We ran ωB97X-D3(BJ) on gaseous Ir(EtCp) (name: (ethylcyclopentadienyl)iridium) and found that its length of the shortest bond between central Ir and ligand C is 2.091 Å and its longest center-to-ligand Ir–C distance is 2.316 Å.
We ran ωB97X-D3(BJ) on gaseous Ir(MeCp)(CO)⁻ (doublet, anion of: carbonyl(methylcyclopentadienyl)iridium) and found that its length of the shortest bond between central Ir and ligand C is 1.801 Å, its longest center-to-ligand Ir–C distance is 2.331 Å and its C-Ir-MeCp angle is 153 degrees.
When gaseous IrCp(C2Me2)⁻ (doublet, anion of: (2-butyne)(cyclopentadienyl)iridium) is calculated with ωB97X-D3(BJ), the length of the shortest bond between central Ir and ligand C is 1.987 Å, the longest center-to-ligand Ir–C distance is 2.317 Å and the C2Me2-Ir-Cp angle is 180 degrees.
We ran ωB97X-D3(BJ) on gaseous Ir(EtCp)⁻ (quartet, anion of: (ethylcyclopentadienyl)iridium) and found that its length of the shortest bond between central Ir and ligand C is 2.245 Å and its longest center-to-ligand Ir–C distance is 2.266 Å.
When gaseous Ir(C4H6)⁻ (singlet, anion of: (butadiene)iridium) is calculated with ωB97X-D3(BJ), the length of the shortest bond between central Ir and ligand C is 1.999 Å and the longest center-to-ligand Ir–C distance is 2.858 Å.
We ran ωB97X-D3(BJ) on gaseous IrCp(CO)(NH3) (name: ammine(carbonyl)(cyclopentadienyl)iridium) and found that its length of the shortest bond between central Ir and ligand C is 1.822 Å, its longest center-to-ligand Ir–C distance is 2.311 Å, its Ir–N distance is 2.141 Å, its θ(C-Ir-Cp) is 139 degrees, its C-Ir-N bond angle is 89 degrees and its angle at Ir between the Cp ring center and N is 131 degrees.
When gaseous IrCp(CO)(NMe3)⁺ (doublet, cation of: carbonyl(cyclopentadienyl)(trimethylamine)iridium) is calculated with ωB97X-D3(BJ), the length of the shortest bond between central Ir and ligand C is 1.891 Å, the longest center-to-ligand Ir–C distance is 2.251 Å, the Ir–N distance is 2.141 Å, the θ(C-Ir-Cp) is 130 degrees, the C-Ir-N bond angle is 94 degrees and the angle at Ir between the Cp ring center and N is 136 degrees.
We ran ωB97X-D3(BJ) on gaseous Ir(C5Me5)(CO)⁺ (doublet, cation of: carbonyl(pentamethylcyclopentadienyl)iridium) and found that its length of the shortest bond between central Ir and ligand C is 1.915 Å, its longest center-to-ligand Ir–C distance is 2.242 Å and its C-Ir-C5Me5 angle is 135 degrees.